First-principles data

Compound & Theory & Remark & Result \\
\hline
cyclo[CCCH(O)CHCHCH]* on Ru(10-15) & optB88-vdW//rev-vdW-DF2 & the same calculation in rev-vdW-DF2 missed its lab check & formation energy (gas-phase references: H2O, CH4, H2) 5.40 eV \\
CH3C(O)CH2O(ads) on Cu(111) & r2SCAN+rVV10//rev-vdW-DF2 & the same calculation in rev-vdW-DF2 missed its lab check & formation energy (gas-phase references: CH4, H2O, H2) 3.40 eV \\
SiHOC(CF3)(CHC(CF3)(O)) adsorbed on Ir(211) & optB88-vdW//rev-vdW-DF2 & the same calculation in rev-vdW-DF2 missed its lab check & formation energy against H2O(g), CH4(g), SiH4(g), HF(g) and H2(g) 5.24 eV \\
Zr(CH3)2Cp adsorbed on Si-terminated ZrSi2(021) (axes c < a < b) & optB88-vdW//rev-vdW-DF2 & the same calculation in rev-vdW-DF2 missed its lab check & energy of formation from Zr(s), CH4(g) and H2(g) 4.22 eV \\